With RPBE//rev-vdW-DF2, we obtain for decomposition of AlH3(N(CH3)3)* to AlH3* + N(CH3)3* on Ir(111) with a preadsorbed Cl layer of 6.8 nm⁻² (surface cell area 1.03 nm²) (remark: an adsorbed state may be short-lived; it may split as it lands; only an estimate, as no saddle converged) an activation energy (E_a) relative to the adsorbed reactant state of 1.25 eV.
Calculations on the surface reaction HCOOH(ads) → CHOH(ads) + O(ads) on Cp-covered Ru(0001) (1.9 Cp nm⁻²) (surface cell area 1.59 nm²) with RPBE//rev-vdW-DF2 yield an activation energy (E_a) relative to the adsorbed reactant state of 0.98 eV.
With rev-vdW-DF2, we obtain for the elementary step CHCCH(CH)O* + * → CHCHO* + CHC* on Rh(100) (remark: this method missed its lab check) an activation energy (E_a) relative to the adsorbed reactant state of 0.62 eV.